Compound; Space group; Case; Method; D(E) averaged from about 0.4 eV below to about 0.4 eV above E_F [states/eV per atom]; Degree of spin polarisation around E_F [%]; net μ_spin per cell [Bohr magnetons]; Maximum local spin moment [Bohr magnetons]
PdNi7; R-3m; copper at the nickel position (site 3 of 4), 14.3% Cu-doped; r²SCAN; 1.109; -71.07; 4.385; 0.798